First-principles data

B2 RuTi (Pm-3m) by DFT-PBE → density of states N(E) averaged over approximately E_F ± 0.2 eV 0.272 states/eV per atom, mean magnitude of the group velocity on the Fermi surface 6.329 10⁵ m/s
Ag1 Au3 Pd2 (C2/m, no. 12), (1 0 0)-oriented surface, 4.6 Å thick film by SevenNet-0 (machine-learned potential) → γ_surf 0.97 J/m^2